r²SCAN+rVV10 gives C6H11N3O3 [P21] a single-crystal elastic constant C11 of 32.5 GPa, a single-crystal elastic constant C12 of 10.8 GPa, a single-crystal elastic constant C13 of 12.6 GPa, a single-crystal elastic constant C22 of 27.4 GPa, a single-crystal elastic constant C23 of 9.6 GPa and a single-crystal elastic constant C33 of 30.6 GPa. r²SCAN+rVV10 gives C18H10CuN4O4 [P-1] a single-crystal elastic constant C11 of 27.8 GPa, a single-crystal elastic constant C12 of 10.7 GPa, a single-crystal elastic constant C13 of 15.4 GPa, a single-crystal elastic constant C22 of 49.0 GPa, a single-crystal elastic constant C23 of 14.6 GPa and a single-crystal elastic constant C33 of 54.2 GPa. DFT (r2SCAN) predicts that Sc4MgGa3 [R-3m] has a single-crystal elastic constant C11 of 157 GPa, a single-crystal elastic constant C12 of 50.0 GPa, a single-crystal elastic constant C13 of 23.3 GPa, a single-crystal elastic constant C33 of 172 GPa, a single-crystal elastic constant C44 of 32.0 GPa and a single-crystal elastic constant C14 of -21.8 GPa. DFT (r2SCAN) gives RhPt6Sn [P4/mmm] a single-crystal elastic constant C11 of 295 GPa, a single-crystal elastic constant C12 of 201 GPa, a single-crystal elastic constant C13 of 206 GPa, a single-crystal elastic constant C33 of 290 GPa, a single-crystal elastic constant C44 of 67.3 GPa and a single-crystal elastic constant C66 of 79.0 GPa. DFT (r2SCAN) gives MgAgAu2Zn [P21/m] a single-crystal elastic constant C44 of 34.3 GPa, a single-crystal elastic constant C55 of 31.1 GPa, a single-crystal elastic constant C66 of 53.0 GPa, a single-crystal elastic constant C15 of -23.4 GPa, a single-crystal elastic constant C25 of 13.6 GPa and a single-crystal elastic constant C35 of 20.2 GPa. DFT (r2SCAN) predicts that Sc3MnIr4 [P4/mmm] has a single-crystal elastic constant C11 of 271 GPa, a single-crystal elastic constant C12 of 149 GPa, a single-crystal elastic constant C13 of 134 GPa, a single-crystal elastic constant C33 of 294 GPa, a single-crystal elastic constant C44 of 98.3 GPa and a single-crystal elastic constant C66 of 103 GPa. DFT (r2SCAN) gives La3Cu2Sn4 [C2/m] a single-crystal elastic constant C11 of 110 GPa, a single-crystal elastic constant C12 of 44.5 GPa, a single-crystal elastic constant C13 of 34.5 GPa, a single-crystal elastic constant C22 of 143 GPa, a single-crystal elastic constant C23 of 47.8 GPa and a single-crystal elastic constant C33 of 123 GPa. DFT (r2SCAN) predicts that SrHfO3 (strontium hafnium oxide) [P4/mbm] has a single-crystal elastic constant C11 of 269 GPa, a single-crystal elastic constant C12 of 94.2 GPa, a single-crystal elastic constant C13 of 98.7 GPa, a single-crystal elastic constant C33 of 381 GPa, a single-crystal elastic constant C44 of 100 GPa and a single-crystal elastic constant C66 of 127 GPa.